Calculated properties

Crystal  Method  Remark  lg(k_fwd/s⁻¹) at 200 °C  lg(k_fwd/s⁻¹) at 300 °C  lg(k_fwd/s⁻¹) at 400 °C  log10 of the reverse rate constant in s⁻¹ at 300 °C, per site at unit coverages
the reaction TiH(NH2)Cl* → TiHCl* + NH2* on N/Ti-terminated TiN(100)  harmonic transition-state theory on r2SCAN+rVV10//rev-vdW-DF2  the same calculation in rev-vdW-DF2 missed its lab check on barriers  -3.5  -0.7  1.3  10.9
the reaction COH* → CO* + H* on Mo(110)  harmonic transition-state theory on r2SCAN+rVV10//rev-vdW-DF2  the same calculation in rev-vdW-DF2 missed its lab check on barriers  4.7  6.2  7.2  -2.9